DFT results

1. the aqueous reaction H3PO4 + Si(OH)3(OAs(OH)2) → Si(OH)3(OP(O)(OH)2) + As(OH)3, undissociated molecules at 1 mol/L in pure water, no explicit solvent: DLPNO-CCSD(T)/CBS//B3LYP-D4 plus ωB97M-V/SMD solvation (remark: checked against only a few measurements) Gibbs free energy of reaction at 25 °C -1.6 kJ mol⁻¹